First-principles data

Crystal  Symmetry  Method  Effective DOS N_v (T = 300 K) [cm⁻³]  Splitting between the top valence band and the next same-spin band [eV]  Energy separation between the spin-up and spin-down valence-band maxima [eV]
La5V2O12  C2, monoclinic  r2SCAN+U  2.8e+20  1.19  1.26
Rb2BaOsO4  I-4  DFT (r2SCAN)  1.3e+21  0.00  1.29
CsPuSnSe3  P21/m, monoclinic  r2SCAN+rVV10  6.3e+19  0.24  0.62
K3PuO4(OH)2·2H2O  P21/c, monoclinic  DFT (r2SCAN)  1e+20  0.05  0.14
Mn15CrO32  C2/m  r2SCAN+U  7.9e+20  0.00  0.57
MnCmGeO5  P-1, triclinic  r2SCAN+U  7.6e+19  0.14  0.40
PdRe2O8  P-3, trigonal  r2SCAN+rVV10  2.1e+20  0.11  0.74
BaCr2PaO8  P-1, triclinic  r2SCAN+U  2.5e+20  0.01  2.10
Fr2NaGdBr6  Fm-3m  r2SCAN+rVV10  4.7e+20  0.00  0.00
Pb2VO(SeO3)3  P21/c  r2SCAN+U  1.9e+20  0.00  0.76
LiSr3MoO6  C2/c, monoclinic  r2SCAN+U  5.6e+20  0.00  1.60
Rb3NpPu3S8  R-3m, rhombohedral  r2SCAN+rVV10  7.2e+19  0.00  1.85